First-principles data

amorphous Si40O70 cell representing SiOₓ at x = 1.75, reaction Si-O + H2O → Si-OH + H-O of one molecule with one Si-O bond, lowest found in a search over such bonds
functional: r2SCAN+rVV10
remark: barely checked against measurements; the glass is a bond-switching model; probably about 0.2 eV too low, to judge by coupled cluster on molecules
ETS (vs. free gas + empty glass): 0.31 eV